DFT results

crystal, method, magnetic moment [μB per atom]
τ-boride Mo2Co21B6, DFT (r2SCAN), 0.86